Computed values

Calculations on a sheet of HfReS2Se2 with LDA yield a density of states within about 0.2 eV of the Fermi energy of 0.287 states/eV per atom. Calculations on TiZrGe2Si2 (C2) (+2% biaxial strain parallel to (001)) with rSCAN yield a density of states within about 0.2 eV of the Fermi energy of 0.333 states/eV per atom. Calculations on corundum-type Ti2O3 (+2% biaxial strain parallel to (0001)) with PBEsol (remark: doubtful) yield a density of states within about 0.2 eV of the Fermi energy of 0.348 states/eV per atom. With LDA (VWN), we obtain for MoWSi4 (C2/m) (-4.5% biaxial strain parallel to (001)) a density of states within about 0.2 eV of the Fermi energy of 0.112 states/eV per atom. Calculations on MoVTiN3 (P3m1) (at 6 GPa) with PBE yield a density of states within about 0.2 eV of the Fermi energy of 0.518 states/eV per atom. Calculations on NbTaC2 (P-6m2) (-0.75% biaxial strain parallel to (0001)) with RPBE yield a density of states within about 0.2 eV of the Fermi energy of 0.825 states/eV per atom. Calculations on AlTa3 (R-3m) with optB88-vdW yield a density of states within about 0.2 eV of the Fermi energy of 0.840 states/eV per atom and an avg. Fermi velocity v_F of 4.420 10⁵ m/s. Calculations on SnSi2Ge3 (P3m1) (+1% biaxial strain in the (0001) plane) with WC yield a density of states within about 0.2 eV of the Fermi energy of 0.041 states/eV per atom. Calculations on Fe2PtPd (Cmmm) (at 8 GPa) with r²SCAN yield a density of states within about 0.2 eV of the Fermi energy of 0.559 states/eV per atom, an avg. Fermi velocity v_F of 4.982 10⁵ m/s, a spin polarization P close to the Fermi level of -48.62 % and a largest on-site spin moment of 3.122 μB. Calculations on PtCu (Pm-3m) with rSCAN yield a density of states within about 0.2 eV of the Fermi energy of 0.943 states/eV per atom and an avg. Fermi velocity v_F of 3.276 10⁵ m/s. With PBE, we obtain for TiNbN2 (P4/mmm) (-1.6% uniaxial strain along [001]) (remark: doubtful: the k-mesh, or the interpolation on it, may be too coarse) a density of states within about 0.2 eV of the Fermi energy of 0.475 states/eV per atom and an avg. Fermi velocity v_F of 7.502 10⁵ m/s. Calculations on bcc Pt with PBE yield a density of states within about 0.2 eV of the Fermi energy of 0.995 states/eV per atom, an avg. Fermi velocity v_F of 6.679 10⁵ m/s and a ΔE vs. FCC of 93.49 meV per atom.